DFT results

When lead germanide (PbGe₂) (space group #12) is calculated with DFT (PBEsol), the unit-cell edge length a is 7.567 angstrom, the lattice constant b is 13.08 angstrom, the c-axis lattice parameter is 4.055 angstrom, the theoretical density is 6.939 g/cm^3, the average distance from each atom to its closest neighbor is 2.567 angstrom and the mean interatomic distance between lead and its 4 nearest neighbouring atoms is 2.883 angstrom.